Computed values

Crystal, Symmetry, Method, Result
cesium cerium fluoride CsCeF4, No. 62, r²SCAN+U, 5p-projected electron count per Cs site in the occupied bands 5.9; Cs 5p-band center vs. VBM (occupied states) -8.50 eV; 5d-projected electron count per Ce site in the occupied bands 0.9; Ce 5d-band center vs. VBM (occupied states) -5.90 eV; 4f-projected electron count per Ce site in the occupied bands 1.2; Ce 4f-band center vs. VBM (occupied states) -0.31 eV
YZn3 intermetallic, No. 62, r²SCAN, average Bader volume per Y atom 16.1 Å³; average Bader volume per Zn atom 18.7 Å³
CmBN2, R-3c, r²SCAN, m*_DOS (electrons) 2.1 m₀; CB effective density of states at 300 K 7.7e+19 cm^-3; energy separation to the next conduction band of the same spin 0.00 eV; valence-band hole effective mass 2.7 m₀; density-of-states mass md* for holes 8.9 m₀; 300 K effective density of valence-band states NV 6.7e+20 cm^-3
ordered LaGa0.5Al3.5, No. 99, r²SCAN, ωp 4.75 eV; square root of the mean-square Fermi velocity 6.23 ×10⁵ m/s; bulk resistivity × electron mean free path 14.6 ×10⁻¹⁶ Ω m²; smallest principal plasma frequency 4.52 eV; plasma frequency along the direction where it is highest 5.17 eV; ρ × λ (best axis) 11.9 ×10⁻¹⁶ Ω m²